Computed values

Q: What does HSE06 + spin-orbit coupling give for positive charge carriers (holes) in cubic Ca₂Sn?
A: The Seebeck coefficient at 300 K and a carrier concentration of 1e+18 cm⁻³ is 656 μV K⁻¹, the Seebeck coefficient at 300 K and a carrier concentration of 1e+19 cm⁻³ is 458 μV K⁻¹, the Seebeck coefficient at 300 K and a carrier concentration of 1e+20 cm⁻³ is 270 μV K⁻¹ and the Seebeck coefficient at 300 K and a carrier concentration of 1e+21 cm⁻³ is 135 μV K⁻¹.

Task: estimate the r2SCAN result for Zr₃Ni₄Bi₄ (space group No. 121) (remark: signs depend on the cell's orientation).
Answer: ionic part of the EO coefficient r41 -0.50 pm/V and ionic part of the EO coefficient r63 -0.55 pm/V